Crystal & Case & Theory & Remark & Result \\
\hline
gaseous GaH(OH) & name: hydrido(hydroxo)gallium & CCSD(T)//ωB97X-D3(BJ) & not checked against measurements & ionisation energy (vertical) 8.24 eV; adiabatic ionization energy (AIE) 7.27 eV; vertical first electron affinity 1.06 eV; electron affinity (adiabatic) 1.44 eV; anion VDE 1.91 eV \\
α-cristobalite SiO$_2$(101) surface with 4.9 single silanol groups per nm² & band of the antisymmetric C-H stretch of CH3 bonded to N (the highest in wavenumber of 3 such; one mode per cell) at the reacting site after the step O-H* + Mo(NtBu)2(NMe2)2 → O-Mo(NtBu)2(NMe2)* + HNMe2, slab model with a cell area of 1.6 nm² & r2SCAN+rVV10 & such values missed their lab check in r2SCAN+rVV10; the product may have lower forms & harmonic wavenumber 3118 cm⁻¹; anharmonic wavenumber estimated from a Morse potential 2982 cm⁻¹; vibrational wavenumber in the harmonic approximation with hydrogen exchanged for deuterium 2308 cm⁻¹ \\